Formula; Case; Functional; Minimum adsorbate–surface H–Rh distance [Å]; Minimum adsorbate–surface H–Al distance [Å]
atomic H adsorbed on Al/Rh-terminated RhAl(110) precovered with 7.9 CH3 per nm²; 1.01 nm² cell; rev-vdW-DF2; 1.77; 1.86